Computed values

Crystal, Symmetry, System, Method, ΔHf [eV atom⁻¹], experiment
MgPdPtSn2, P3m1, -, r²SCAN, -0.58, -
NaBa2O, I4/mcm, -, GGA-PBEsol, -1.32, -
Zn2BrF3, P21, -, r²SCAN, -2.11, -
TlOH·H2O, Pc, -, vdW-DF2, -0.94, -
CuAuH2S2, P2/c, -, r²SCAN+D4, -0.11, -
KCdSb, P4/nmm, -, r²SCAN, -0.53, -
MoTe3SeI, P-1, -, rev-vdW-DF2, -0.21, -
KBa2NH2, P-3m1, -, r²SCAN+D3, -0.58, -
GeSiAsH, Pnma, -, r²SCAN+D4, 0.00, -
palmierite-type Sr3(PO4)2, -, -, r²SCAN, -3.16, formation enthalpy = -987.3 kcal/mol (298 K)
Ga4P4Se3S13, P1, -, r²SCAN+rVV10, -0.48, -
Pd5HgAs, P4/mmm, -, r²SCAN, -0.33, -
LiIrSn, Cmcm, -, r²SCAN, -0.34, -
BaCd2, Imma, -, rev-vdW-DF2, -0.38, -
RbNaTe, Pnma, -, r²SCAN+rVV10, -1.21, -
KTl, Cmce, -, r²SCAN, -0.18, formation enthalpy = -13.5 kcal/mol (298 K)
KPt2S3, R-3m, -, r²SCAN+rVV10, -0.78, -
Pb2NbMoSe4, Pmm2, -, rev-vdW-DF2, -0.61, -
Ca2AgH6, I4/mmm, -, r²SCAN, -0.34, -
KNaPdTe2, Cmc21, spin polarization neglected, r²SCAN, -0.84, -
K2ReNCl4, P4mm, -, rev-vdW-DF2, -1.30, -
ordered NaAsSe0.5S1.5, P1, -, r²SCAN, -0.69, -
ScCdP8, P-1, -, GGA-PBEsol, -0.29, -
Th2C2N, C2/m, -, r²SCAN, -0.91, -